| compound | case | functional | remark | shortest Cl–W_surf bond distance [Å] | length of the longest bond from chlorine to surface tungsten [Å] | z − z(top heavy atom of the adsorbate-free surface) [Å] |
|---|---|---|---|---|---|---|
| bare W(110) | Cl atom (bonded to 3 W of the surface; one of 3 alike) of reacted Si(nPr)Cl3 (split into C3H7Si (on W) and 3 × Cl (on W)), coverage 0.88 per nm² | r2SCAN+rVV10 | other products may be lower | 2.49 | 2.59 | 1.9 |